Calculated properties

optB88-vdW predicts that BaSrZrTiO$_6$ (Pmmm, #47) (remark: doubtful: it includes the strain energy of another functional's geometry) has an enthalpy of mixing ΔH$_{mix}$ from the P4/mmm end members Ba$_2$ZrTiO$_6$ and Sr$_2$ZrTiO$_6$ of 2.834 meV atom⁻¹.